Crystal  Space group  Method  Result
La4ZnGa3  I4/mmm  r²SCAN  mean La Bader volume 25.0 Å^3; mean Zn Bader volume 26.1 Å^3; mean Ga Bader volume 29.6 Å^3
K2NpI4Cl2  C2/m  r2SCAN+U  mean K Bader volume 25.7 Å^3; mean Np Bader volume 20.1 Å^3; mean I Bader volume 54.4 Å^3; mean Cl Bader volume 36.8 Å^3
YbGa2Ge3  Cmc2_1  r²SCAN  mean Yb Bader volume 17.2 Å^3; mean Ga Bader volume 19.1 Å^3; mean Ge Bader volume 24.3 Å^3
In2SeS2  I4_1md  r2SCAN+rVV10  mean In Bader volume 19.4 Å^3; mean Se Bader volume 45.1 Å^3; mean S Bader volume 32.8 Å^3
GeNb2O6  R3  r²SCAN  mean Ge Bader volume 20.1 Å^3; mean Nb Bader volume 9.2 Å^3; mean O Bader volume 14.0 Å^3
SrPt2Zn2  I4/mmm  r²SCAN  mean Sr Bader volume 17.8 Å^3; mean Pt Bader volume 24.9 Å^3; mean Zn Bader volume 14.8 Å^3
HfNiP  P6_3/mmc  r²SCAN  mean Hf Bader volume 13.0 Å^3; mean Ni Bader volume 13.0 Å^3; mean P Bader volume 17.0 Å^3
Ni2PdTiO6  R3  r2SCAN+U  mean Ni Bader volume 8.7 Å^3; mean Pd Bader volume 10.8 Å^3; mean Ti Bader volume 7.0 Å^3; mean O Bader volume 11.1 Å^3
ScMg2Pt  F-43m  r²SCAN  mean Sc Bader volume 12.1 Å^3; mean Mg Bader volume 7.1 Å^3; mean Pt Bader volume 46.5 Å^3
PdZn3  I4/mmm  r²SCAN  mean Pd Bader volume 17.7 Å^3; mean Zn Bader volume 12.6 Å^3
K2GaNpCl6  R3  r2SCAN+U  mean K Bader volume 22.0 Å^3; mean Ga Bader volume 24.6 Å^3; mean Np Bader volume 21.3 Å^3; mean Cl Bader volume 36.9 Å^3
Ba4RhNBr2  P2/m  r2SCAN+rVV10  mean Ba Bader volume 28.3 Å^3; mean Rh Bader volume 34.7 Å^3; mean N Bader volume 22.8 Å^3; mean Br Bader volume 40.1 Å^3
Ba4SrInGa5  P-6m2  r²SCAN  mean Ba Bader volume 30.7 Å^3; mean Sr Bader volume 25.1 Å^3; mean In Bader volume 63.6 Å^3; mean Ga Bader volume 26.5 Å^3
Ba2Mg3AgSn4  P-4m2  r²SCAN  mean Ba Bader volume 29.8 Å^3; mean Mg Bader volume 8.5 Å^3; mean Ag Bader volume 26.4 Å^3; mean Sn Bader volume 43.7 Å^3
Sc2Fe3Si4  P2_1/c  r²SCAN  mean Sc Bader volume 10.2 Å^3; mean Fe Bader volume 12.8 Å^3; mean Si Bader volume 15.9 Å^3
Mg3RuRh2Ga3  P-62m  r²SCAN  mean Mg Bader volume 5.6 Å^3; mean Ru Bader volume 21.5 Å^3; mean Rh Bader volume 25.4 Å^3; mean Ga Bader volume 16.8 Å^3
Li6Ir2Ge  R-3m  r²SCAN  mean Li Bader volume 3.4 Å^3; mean Ir Bader volume 35.4 Å^3; mean Ge Bader volume 28.9 Å^3
TiAuGa2  P4/mmm  r²SCAN  mean Ti Bader volume 10.7 Å^3; mean Au Bader volume 21.8 Å^3; mean Ga Bader volume 15.5 Å^3
LaAl2  P6/mmm  r²SCAN  mean La Bader volume 25.2 Å^3; mean Al Bader volume 26.0 Å^3
PdCu5Ga2  Pbam  r²SCAN  mean Pd Bader volume 16.2 Å^3; mean Cu Bader volume 11.9 Å^3; mean Ga Bader volume 12.6 Å^3
HoFeO3 (holmium orthoferrite)  Pnma  r2SCAN+U  mean Ho Bader volume 12.6 Å^3; mean Fe Bader volume 7.3 Å^3; mean O Bader volume 12.0 Å^3
SrCuMnTe3  P2_1/m  r2SCAN+rVV10  mean Sr Bader volume 20.0 Å^3; mean Cu Bader volume 14.7 Å^3; mean Mn Bader volume 13.2 Å^3; mean Te Bader volume 38.8 Å^3
Zr2Pt  I4/mcm  r²SCAN  mean Zr Bader volume 18.2 Å^3; mean Pt Bader volume 24.6 Å^3
La2IrGe2  C2/m  r²SCAN  mean La Bader volume 23.0 Å^3; mean Ir Bader volume 26.7 Å^3; mean Ge Bader volume 24.4 Å^3